r2SCAN+rVV10 predicts that a sheet of In2TeSe in P-3m1 (2 layers) has a hole mass (harmonic mean over directions) of 1.797 m_e. DFT (r2SCAN) gives FeGa3N4 in P-43m (remark: not the ground state) a hole mass (harmonic mean over directions) of 0.456 m_e, a largest spin moment on one atom of 3.909 μB and an energy of mixing from GaN and FeN in the F-43m structure of 49.54 meV/atom. DFT (r2SCAN) gives Al3GaAs3Sb in Cm a hole mass (harmonic mean over directions) of 0.244 m_e and an energy of mixing from Ga4As3Sb and Al4As3Sb in the Pm structure of 1.500 meV/atom. DFT-LDA predicts that a sheet of BiTeCl in P63mc (2 layers) has a hole mass (harmonic mean over directions) of 1.226 m_e. r2SCAN+D3(BJ) predicts that AlCdCl4 in P-1 (remark: doubtful) has a hole mass (harmonic mean over directions) of 2.652 m_e. r2SCAN+rVV10 predicts that Sn2GeSSe5 in Cm (remark: doubtful) has a hole mass (harmonic mean over directions) of 0.430 m_e. DFT (r2SCAN) gives Ba3SrSe3Te in Pmmm a hole mass (harmonic mean over directions) of 0.501 m_e, a shear modulus (Hill average) of 22.51 GPa, a Young's modulus (Hill average) of 56.25 GPa, an energy of mixing from Ba4Se3Te and Sr4Se3Te in the Pmmm structure of 13.42 meV/atom, a Poisson's ratio (Hill average) of 0.250 and a longitudinal speed of sound in a polycrystal of 3.735 km/s. DFT (r2SCAN) gives Y2Sc2AlN5 in C2/m a hole mass (harmonic mean over directions) of 0.419 m_e. DFT (r2SCAN) gives InCsBr2 in C2/c a hole mass (harmonic mean over directions) of 0.795 m_e. DFT (r2SCAN) gives BaSrCdPBi in Cmc21 a hole mass (harmonic mean over directions) of 0.268 m_e. hybrid DFT (HSE06) predicts that ordered Mg0.5Zn0.5Se in Pmn21 (remark: doubtful) has a hole mass (harmonic mean over directions) of 0.404 m_e. DFT (PBEsol) predicts that Ba8As4SeS in F-43m has a hole mass (harmonic mean over directions) of 1.414 m_e and an energy of mixing from Ba4As2S and Ba4As2Se in the Fd-3m structure of 0.792 meV/atom. DFT (r2SCAN) predicts that CaRb2Cl2I2 in I4/mmm has a hole mass (harmonic mean over directions) of 1.362 m_e. SOGGA predicts that CaMgW2O8 in I-4 (remark: doubtful) has a hole mass (harmonic mean over directions) of 1.901 m_e. r2SCAN+rVV10+SOC gives Li2TeI6 in R-3 a hole mass (harmonic mean over directions) of 1.162 m_e. DFT-LDA predicts that Hg2AlGa3Se4 in Cm has a hole mass (harmonic mean over directions) of 0.335 m_e and an energy of mixing from HgGa2Se2 and HgAl2Se2 in the C2/m structure of -7.889 meV/atom.